Calculations on Sc2RuAl (space group Fm-3m) with PBE yield an average volume per atom of 17.9 Å³ per atom.
With r2SCAN, we obtain for Mn2NiPtSb2 (space group Amm2) a ΔE_f of -0.19 eV/atom.
With r2SCAN, we obtain for TmHf4Ni5 (space group Cmmm) (remark: 4f levels left out) a calculated band-gap energy of 0.00 eV.
With r2SCAN+rVV10, we obtain for SrHgSiS4 (space group Ama2) a total magnetic moment per atom of 0.00 μB per atom.
Calculations on KFe2S2 (space group I4/mmm) with LDA yield a ΔE_f of -0.85 eV/atom.
Calculations on SmAsO4 (space group I41/amd) with r2SCAN yield a ΔE_f of -2.59 eV/atom.
With r2SCAN, we obtain for Gd8O5N4H2 (space group R-3m) a maximum magnetic moment on an individual atom of 6.88 μB.
Calculations on CaCu2F8 (space group I422) with r2SCAN yield a modulus of elasticity in shear of 7 GPa and an elastic modulus of 20 GPa.